Calculated properties

RuCuZn2 (C2/m), neutral O interstitial, 36-atom cell; r2SCAN+rVV10; DOS within ~0.4 eV of EF 0.536 states/eV per atom
Cr23C6 (Fm-3m); revTPSS; DOS within ~0.4 eV of EF 0.836 states/eV per atom
C₃OSc₈ (R-3m), neutral carbon self-interstitial, 48-atom host supercell; SOGGA; DOS within ~0.4 eV of EF 0.671 states/eV per atom
Co₃Ir₃Mo₂ (P-6m2), cobalt-site copper, 1 out of 9; DFT-r2SCAN; DOS within ~0.4 eV of EF 0.581 states/eV per atom; near-EF spin polarization -5.82 %; net spin magnetisation per cell 10.59 Bohr magnetons; largest local magnetic moment (spin contribution) 1.631 Bohr magnetons
La2Ir2O7 (Fd-3m), S substituting for O (next to 4 La), 1 in 28; r2SCAN+D3(BJ) (remark: doubtful: the cell isn't fully relaxed); DOS within ~0.4 eV of EF 0.410 states/eV per atom
SnTaTe₆Ti (P1); r2SCAN+rVV10; DOS within ~0.4 eV of EF 0.434 states/eV per atom
Pt₃Rh (P4/mmm), (001) biaxial strain, ε∥ = +2.4%; DFT-PBEsol; DOS within ~0.4 eV of EF 1.603 states/eV per atom
CsRbCd2Sb2 (P4mm); DFT-PBEsol; DOS within ~0.4 eV of EF 0.110 states/eV per atom